When the gas-phase reaction BCl2(NEt2) → BCl2 + NEt2 is calculated with a collision-limit estimate on PBE0-D3(BJ) (remark: not checked against measurements), the log10 of an upper bound on the high-pressure rate constant in s⁻¹ (200 °C) is -35.3, the log10 of an upper bound on the high-pressure rate constant in s⁻¹ (300 °C) is -25.6 and the log10 of an upper bound on the high-pressure rate constant in s⁻¹ (400 °C) is -18.9.